Formula; Space group; System; Theory; Formation energy [eV]
MnScHf₃N₅; R3m; neutral nitrogen vacancy (V_N), nitrogen chemical potential at its upper limit; DFT (r2SCAN); 3.07
ordered BeTe₀.₅Se₀.₅; I4̄2d; neutral beryllium vacancy (V_Be), beryllium chemical potential at its upper limit; DFT (r2SCAN); 2.95
MgPt(BO₃)₂; R3̄; neutral oxygen vacancy (V_O), oxygen chemical potential at its upper limit; DFT (r2SCAN); 4.56
Ni₅PtZn₂; P4̄m2; neutral zinc vacancy (V_Zn), zinc chemical potential at its upper limit; DFT (r2SCAN); 2.12
W2NiRu; P4/mmm; neutral Ni vacancy, Ni-rich; DFT (r2SCAN); 3.19
Bi₃PtGe₂O₁₁; Pnnn; neutral oxygen vacancy (V_O), oxygen chemical potential at its upper limit; DFT (r2SCAN); 0.50
Cu₂WTe₄; I4̄2m; neutral copper vacancy (V_Cu), copper chemical potential at its upper limit; DFT (r2SCAN); 1.07
Al₂WO₆; P4₂/mnm; neutral oxygen vacancy (V_O), oxygen chemical potential at its upper limit; r2SCAN+U; 4.94
BaLuAgTe₃; Cmcm; neutral tellurium vacancy (V_Te), tellurium chemical potential at its upper limit; r2SCAN+rVV10; 2.35
CaZr₂₀Nb₆N₂₇; C2/m; neutral nitrogen vacancy (V_N), nitrogen chemical potential at its upper limit; DFT (r2SCAN); 2.17
Sc₂NiIr; Fm3̄m; neutral nickel vacancy (V_Ni), nickel chemical potential at its upper limit; DFT (r2SCAN); 0.66
TaO(AsO₄); P4₁2₁2; neutral oxygen vacancy (V_O), oxygen chemical potential at its upper limit; DFT (r2SCAN); 2.35